Formula	Symmetry	System	Theory	Distance between N and its nearest neighbor Ge in the 0 charge state [Å]	Displacement of N from the lattice site in charge state 0 [Å]	Distance between N and its nearest neighbor Ge in the -1 charge state [Å]	Displacement of N from the lattice site in charge state -1 [Å]
ordered GeSe₀.₂₅S₀.₇₅	P1̄	N_S center, an ordered alloy, on the 2i site with 3 Ge neighbours at a mean 2.44 Å	HSE06	1.87	0.45	1.92	0.42